| Formula | Space group | Case | Functional | Result |
|---|---|---|---|---|
| CaLa₂Se₄ | I-42d | without spin polarization | r²SCAN | atomic volume 26.6 Å^3/atom |
| Ir₅In₁₂ | P4/mmm | - | r²SCAN | enthalpy of formation -0.25 eV per atom |
| Ra2PaTiO6 | Fm-3m | - | r²SCAN | atomic volume 15.7 Å^3/atom |
| RbLiSi₂O₅ | P2₁ | - | r²SCAN | computed Eg^dir 5.61 eV |
| Ir₂CoSi | Pnma | - | r²SCAN | mass per unit volume 14.95 g cm⁻³; formation energy with respect to competing phases 83 meV/atom; E_coh 6.25 eV per atom; Fermi-level density of states 0.35 per eV per atom |
| K2NiF4-type rubidium tetrafluorozincate | - | - | an optimally tuned hybrid (PBE-based, with a spin-orbit correction) | computed Eg^dir − Eg (optimally tuned hybrid) 1.11 eV |
| EuIr₂BeSi | I4mm | - | PBE | highest magnetic moment on any atom 6.65 μ_B; magnetization 0.98 T; absolute DOS spin polarization at EF 59 %; energy advantage of parallel spin alignment over the best alternative arrangement 29 meV per magnetic atom |
| LiAg₂F₄ | I-42m | - | r²SCAN | atomic volume 14.2 Å^3/atom |
| Mn₃CoNi₂As₃ | Imm2 | - | r²SCAN | highest magnetic moment on any atom 3.68 μ_B; magnetization 0.98 T; absolute DOS spin polarization at EF 84 %; energy advantage of parallel spin alignment over the best alternative arrangement 114 meV per magnetic atom |
| SrCaI4 | P2/m | - | HSE06 | computed Eg^dir 4.55 eV |
| NaCa₄SnSi₂ | I4/mcm | - | r²SCAN | net magnetic moment μ 0.06 μB per atom |
| MgZn₃Se₄ | P-4m2 | - | r²SCAN | computed band gap 2.14 eV |
| NaReN₂ | P6₃/mmc | - | HSE06 | computed band gap 0.70 eV |
| U₃Rh₂HgZn₃ | P-62m | element: H | r²SCAN | average binding energy of interstitial H 0.11 eV per atom; volume expansion upon H insertion 5.1 %; moles of H atoms taken up per mole of host formula units 2; energy of the H-filled structure relative to competing phases 100 meV/atom; average volume change per H atom added 4.6 Å^3 |
| YRh₂GaB | Cmcm | - | r²SCAN | atomic volume 16.1 Å^3/atom |
| La(CN₂)F | Cmcm | - | r²SCAN | net magnetic moment μ 0.00 μB per atom |